- cubic TaC: G₀W₀@r2SCAN lifetime of electrons at 2 eV by G0W0 12.0 fs, inelastic mean free path of electrons at 2 eV by G0W0 10.7 nm, inelastic mean free path of electrons at 5 eV by G0W0 2.2 nm, lifetime of holes at 2 eV by G0W0 14.6 fs, inelastic mean free path of holes at 2 eV by G0W0 9.4 nm
- PdAu2Te6 (palladium gold telluride) [No. 162]: G₀W₀@r2SCAN lifetime of electrons at 2 eV by G0W0 4.4 fs, inelastic mean free path of electrons at 2 eV by G0W0 2.8 nm, inelastic mean free path of electrons at 5 eV by G0W0 2.0 nm, lifetime of holes at 2 eV by G0W0 7.4 fs, inelastic mean free path of holes at 2 eV by G0W0 5.7 nm
- intermetallic NbAu4 [No. 139]: G₀W₀@r2SCAN lifetime of electrons at 2 eV by G0W0 5.9 fs, inelastic mean free path of electrons at 2 eV by G0W0 3.4 nm, inelastic mean free path of electrons at 5 eV by G0W0 1.5 nm, lifetime of holes at 2 eV by G0W0 10.7 fs, inelastic mean free path of holes at 2 eV by G0W0 3.9 nm
- Bi3TeSe6 [No. 11]: G₀W₀@r2SCAN lifetime of electrons at 2 eV by G0W0 17.7 fs, inelastic mean free path of electrons at 2 eV by G0W0 5.0 nm, inelastic mean free path of electrons at 5 eV by G0W0 1.5 nm
- intermetallic MgZnIn2 [No. 123]: G₀W₀@r2SCAN lifetime of electrons at 2 eV by G0W0 12.9 fs, inelastic mean free path of electrons at 2 eV by G0W0 18.7 nm, inelastic mean free path of electrons at 5 eV by G0W0 4.2 nm, lifetime of holes at 2 eV by G0W0 10.1 fs, inelastic mean free path of holes at 2 eV by G0W0 14.4 nm
- HfTaC2 [P4/mmm]: G₀W₀@r2SCAN lifetime of electrons at 2 eV by G0W0 9.2 fs, inelastic mean free path of electrons at 2 eV by G0W0 8.0 nm, inelastic mean free path of electrons at 5 eV by G0W0 1.4 nm, lifetime of holes at 2 eV by G0W0 16.3 fs, inelastic mean free path of holes at 2 eV by G0W0 13.0 nm
- SrTaN2 (strontium tantalum nitride) [No. 166]: G₀W₀@r2SCAN lifetime of electrons at 2 eV by G0W0 3.6 fs, inelastic mean free path of electrons at 2 eV by G0W0 1.4 nm, inelastic mean free path of electrons at 5 eV by G0W0 1.0 nm
- CaNbN2 (calcium niobium nitride) [No. 166]: G₀W₀@r2SCAN lifetime of electrons at 2 eV by G0W0 2.2 fs, inelastic mean free path of electrons at 2 eV by G0W0 0.6 nm, inelastic mean free path of electrons at 5 eV by G0W0 0.8 nm, lifetime of holes at 2 eV by G0W0 14.6 fs, inelastic mean free path of holes at 2 eV by G0W0 4.5 nm
- intermetallic IrZn2 [No. 63], start: r²SCAN: G₀W₀@r2SCAN lifetime of electrons at 2 eV by G0W0 12.2 fs, inelastic mean free path of electrons at 2 eV by G0W0 8.5 nm, lifetime of holes at 2 eV by G0W0 5.7 fs, inelastic mean free path of holes at 2 eV by G0W0 1.4 nm, inelastic mean free path of electrons at 5 eV by G0W0 2.5 nm
- Y3Te2Se2 [No. 12], start: r²SCAN: G₀W₀@r2SCAN lifetime of electrons at 2 eV by G0W0 3.4 fs, inelastic mean free path of electrons at 2 eV by G0W0 1.2 nm, lifetime of holes at 2 eV by G0W0 15.5 fs, inelastic mean free path of holes at 2 eV by G0W0 4.1 nm, inelastic mean free path of electrons at 5 eV by G0W0 0.7 nm
- intermetallic WCoSn [No. 216]: G₀W₀@r2SCAN lifetime of electrons at 2 eV by G0W0 2.9 fs, inelastic mean free path of electrons at 2 eV by G0W0 2.1 nm, inelastic mean free path of electrons at 5 eV by G0W0 1.4 nm, lifetime of holes at 2 eV by G0W0 7.3 fs, inelastic mean free path of holes at 2 eV by G0W0 1.6 nm
- intermetallic TaAu2 [No. 139]: G₀W₀@r2SCAN lifetime of electrons at 2 eV by G0W0 2.5 fs, inelastic mean free path of electrons at 2 eV by G0W0 1.1 nm, inelastic mean free path of electrons at 5 eV by G0W0 1.1 nm, lifetime of holes at 2 eV by G0W0 6.2 fs, inelastic mean free path of holes at 2 eV by G0W0 3.7 nm